Computed values

BaPbZr2O6 (P4/mmm) was studied in r2SCAN, where its formation energy equals -3.12 eV per atom.
Ca2CrOsO6 (R-3) was studied in r²SCAN+rVV10, where its calculated least direct gap equals 1.30 eV.
Within r²SCAN+rVV10, FeRuF6 (R-3) is found to have a volume of 12.0 Å³ per atom.
Within PBE, Pd2Sn (P-62m) is found to have a magnetic moment of 0.00 μB per atom.
ZrNi2Si2 (I4/mmm) was studied in r2SCAN, where its density equals 6.48 g/cm³, its cohesive energy equals 5.71 eV/atom and its states at Fermi level equals 0.51 per eV per atom.
Within r²SCAN+rVV10, Cs3CoFeO5 (R3m) is found to have a volume of 20.2 Å³ per atom.
Within r²SCAN+D4, H2PO2Cl (P1) is found to have a magnetic moment of 0.00 μB per atom.
Within r2SCAN, Ti4NbMoAl2 (I4/mmm) is found to have a density of 5.55 g/cm³, a cohesive energy of 5.04 eV/atom and a states at Fermi level of 0.99 per eV per atom.
Within r2SCAN, UNi2 (P63/mmc) is found to have a bulk modulus of 153 GPa.
Within r²SCAN+U, LiCoGeF8 (P-1) is found to have a largest atomic moment of 3.02 μB, a magnetisation of 0.00 T and a lead of parallel spins over the best other order of -1.1 meV per magnetic atom.
Within r2SCAN, Th2WN3 (Immm) is found to have a formation energy of -1.39 eV per atom.
PbGeO3 (R-3) was studied in PBE, where its magnetic moment equals 0.00 μB per atom.
Within HSEsol, Y4Ge2BrCl3 (Pm) is found to have a formation energy of -1.81 eV per atom.
Within PBE, Ca2Mg2Pd6Pt3Al6 (R-3m) is found to have a density of 7.66 g/cm³, an energy above competing phases of 54 meV/atom, a cohesive energy of 4.34 eV/atom and a states at Fermi level of 0.41 per eV per atom.
CaAl2Si2-type BaMg2As2 (P-3m1) was studied in HSEsol, where its formation energy equals -1.11 eV per atom.
Within r2SCAN, B2 HoMg is found to have a volume that each H atom adds of 1.7 Å³.
KAg3S2 (C2/m) was studied in r²SCAN+rVV10, where its shear modulus equals 14 GPa and its Young's modulus equals 39 GPa.
chalcopyrite AgInS2 was studied in an optimally tuned hybrid (PBE-based), where its tuned share of exact exchange at short range equals 27.1 % and its spread of the Wannier function that it's tuned on equals 2.08 Å².
Ra2NiPoO6 (R-3m) was studied in r²SCAN+U, where its formation energy equals -1.91 eV per atom.
TaSe2 (P-3m1) was studied in r²SCAN+D4, where its magnetic moment equals 0.27 μB per atom.
K2Hg7 (P-3m1) was studied in r2SCAN, where its magnetic moment equals 0.00 μB per atom.
Within r²SCAN+U fit to orders, mean field, FeCr(BO3)2 (R-3) (transition: Curie) is found to have a mean-field Curie temperature by the fit to orders of 230 K.
Within r²SCANh, SrAlGeH (P3m1) is found to have a calculated band gap of 1.01 eV.
HfZrO4 (Cmmm) was studied in r2SCAN, where its magnetic moment equals 0.00 μB per atom.